NiAl (nickel monoaluminide) [No. 221], Ru-O pair (Ru on Ni's site and O off-centre on a vacant Ni site), CsCl structure type, 108-site cell, separated by 4.34 Å (4.96 Å between the unrelaxed lattice sites), 1 common host neighbour(s), O with 4 Al and 1 Ni neighbours | r2SCAN | shortest O-Al distance: 1.94 Å | displacement of O off the lattice site: 1.19 Å